Calculated properties

Cd(0001) coating on Nb-ended aluminium diboride-type NbB2(0001) | r²SCAN+rVV10 | ideal work of separation (W_sep): 3.18 J m-2 | contact angle: 0 degrees | interfacial distance: 2.42 Å
L12 NbIr3(110)/cubic GaAs(110) | r²SCAN+rVV10 with HSE06 band edges (remark: this method failed a lab check: a barrier's change between two metals on one substrate) | electron barrier height: 0.73 eV | hole barrier height: 0.57 eV